Compound; Space group; Functional; Remark; Density of states within about 0.2 eV of the Fermi energy [states/eV per atom]
ZrCl3; P63/mcm, no. 193; WC; doubtful; 0.405